Calculated properties

Compound & Space group & Case & Method & Remark & Result \\
\hline
rutile VO2 & P42/mnm & +2.4% biaxial strain in the (001) plane & DFT (PBE) & - & density of states N(E) averaged over approximately E$_F$ ± 0.2 eV 0.554 states/eV per atom; spin polarization P close to the Fermi level 92.73 %; highest spin moment of any atom 0.840 μ_B; strain energy 13.65 meV atom⁻¹; direction-averaged in-plane stress σ$_{ip}$ (positive for tension) 8.783 GPa \\
MoSn2S3Se3 & P3m1 & at 0.5 GPa & DFT (r2SCAN) & doubtful & density of states N(E) averaged over approximately E$_F$ ± 0.2 eV 0.178 states/eV per atom \\
RhCu & No. 221 & at 12 GPa & TPSS & - & density of states N(E) averaged over approximately E$_F$ ± 0.2 eV 1.912 states/eV per atom; average v$_F$ 2.784 10⁵ m/s \\
YNbCoAu & No. 38 & at 12 GPa & rSCAN & - & density of states N(E) averaged over approximately E$_F$ ± 0.2 eV 0.468 states/eV per atom; average v$_F$ 3.748 10⁵ m/s \\
Ti5Te2Se2 & C2/m & -2.4% biaxial strain in the (100) plane & DFT (PBEsol) & - & density of states N(E) averaged over approximately E$_F$ ± 0.2 eV 0.698 states/eV per atom; strain energy 9.646 meV atom⁻¹; direction-averaged in-plane stress σ$_{ip}$ (positive for tension) -3.632 GPa \\
TaNbMoC$_3$ & No. 44 & - & DFT (PBE) & - & density of states N(E) averaged over approximately E$_F$ ± 0.2 eV 0.413 states/eV per atom \\
KLaRu$_2$O$_6$ & No. 123 & +1.2% shear, axes [110] and [001] & DFT (PBEsol) & - & density of states N(E) averaged over approximately E$_F$ ± 0.2 eV 0.684 states/eV per atom; spin polarization P close to the Fermi level 7.21 %; strain energy 0.375 meV atom⁻¹; stress in shear 0.840 GPa \\
Ca$_3$SiGe$_5$ & No. 146 & - & DFT (r2SCAN) & - & density of states N(E) averaged over approximately E$_F$ ± 0.2 eV 0.091 states/eV per atom \\
ordered W$_{0.5}$Mo$_{0.5}$N & No. 156 & ε_[11$\bar{2}$0] = +0.5%, uniaxial & DFT (PBE) & - & density of states N(E) averaged over approximately E$_F$ ± 0.2 eV 0.678 states/eV per atom; strain energy 0.202 meV atom⁻¹; σ (uniaxial, tension positive) 1.097 GPa \\
ordered Hf$_{0.25}$Zr$_{0.75}$N & No. 65 & - & optB88-vdW & - & density of states N(E) averaged over approximately E$_F$ ± 0.2 eV 0.335 states/eV per atom \\
MgHfNb$_2$ & No. 25 & at 8 GPa & DFT (PBEsol) & - & density of states N(E) averaged over approximately E$_F$ ± 0.2 eV 1.067 states/eV per atom \\
HfTe$_2$ & No. 164 & ε_[1$\bar{1}$00] = -4.5%, uniaxial & r2SCAN+rVV10 & - & density of states N(E) averaged over approximately E$_F$ ± 0.2 eV 0.196 states/eV per atom; average v$_F$ 4.785 10⁵ m/s; strain energy 16.33 meV atom⁻¹; σ (uniaxial, tension positive) -3.659 GPa \\
ordered PtNiGe$_{0.5}$Si$_{1.5}$ & No. 6 & - & MS2 & - & density of states N(E) averaged over approximately E$_F$ ± 0.2 eV 0.299 states/eV per atom \\
NbWCN & Pmma & - & DFT (PBE) & - & density of states N(E) averaged over approximately E$_F$ ± 0.2 eV 0.234 states/eV per atom \\
GeAs$_2$S$_2$Te$_2$ & No. 119 & - & DFT (PBEsol) & - & density of states N(E) averaged over approximately E$_F$ ± 0.2 eV 0.272 states/eV per atom \\
TaW$_2$ & No. 69 & ε_[010] = -0.75%, uniaxial & DFT (PBEsol) & - & density of states N(E) averaged over approximately E$_F$ ± 0.2 eV 0.458 states/eV per atom; average v$_F$ 7.680 10⁵ m/s \\
ReMoO$_6$ & No. 123 & at 7.5 GPa & optB88-vdW & - & density of states N(E) averaged over approximately E$_F$ ± 0.2 eV 0.157 states/eV per atom \\
TaVCrC & No. 164 & at 12 GPa & DFT-LDA & - & density of states N(E) averaged over approximately E$_F$ ± 0.2 eV 0.673 states/eV per atom \\
TaMnGa2 & Cmmm & - & AM05 & - & density of states N(E) averaged over approximately E$_F$ ± 0.2 eV 0.574 states/eV per atom; spin polarization P close to the Fermi level 8.10 %; highest spin moment of any atom 2.601 μ_B \\
YInN$_2$ & No. 123 & - & AM05 & doubtful & density of states N(E) averaged over approximately E$_F$ ± 0.2 eV 0.028 states/eV per atom \\
TiRuPb & No. 189 & at 2 GPa & DFT (PBEsol) & - & density of states N(E) averaged over approximately E$_F$ ± 0.2 eV 0.675 states/eV per atom \\
ZrNi$_3$GeSi$_3$ & No. 6 & - & DFT (r2SCAN) & - & density of states N(E) averaged over approximately E$_F$ ± 0.2 eV 0.363 states/eV per atom \\
Zr$_2$CN & No. 166 & same cell size and shape as Ti$_2$CN & DFT (PBEsol) & - & density of states N(E) averaged over approximately E$_F$ ± 0.2 eV 0.214 states/eV per atom; average v$_F$ 9.157 10⁵ m/s \\
PtHgIn & P3m1 & -3.6% biaxial strain in the (0001) plane & DFT (PBEsol) & - & density of states N(E) averaged over approximately E$_F$ ± 0.2 eV 0.405 states/eV per atom; direction-averaged in-plane stress σ$_{ip}$ (positive for tension) -2.921 GPa \\